Computed values

Compound; Symmetry; System; lab value; Method; Formation energy from the elements [eV atom⁻¹]
tetragonal Zr5Nb7N3; P4/mmm, no. 123; -; -; DFT (r2SCAN); -0.76
tetragonal KPF6; P4/nmm, no. 129; -; KPF6 (phase not stated): formation enthalpy -2350.6 kJ/mol, or -3.0453 eV/atom; r2SCAN+rVV10; -3.02
LaIr3; R-3m; no spin; -; DFT-PBE; -0.52
tetragonal Rb2MgI4; I4/mmm, no. 139; -; -; HSEsol; -1.43